DFT (r2SCAN) run on CaScAuZn [P4mm] finished: states at Fermi level with spin-orbit coupling = 0.59 per eV per atom
DFT (r2SCAN) run on Lu3Pt [Pnma] finished: energy of formation = -0.8 eV per atom
DFT (r2SCAN) run on AgMg2GaS4 [I-42m] finished: elastic constant (C11) = 82.6 GPa, elastic constant (C12) = 55.7 GPa, elastic constant (C13) = 55.0 GPa, elastic constant (C33) = 74.3 GPa, elastic constant (C44) = 29.6 GPa, elastic constant (C66) = 31.8 GPa
r²SCAN+rVV10 run on RbNaGa2Cl8 [R-3] finished: energy of formation = -1.8 eV per atom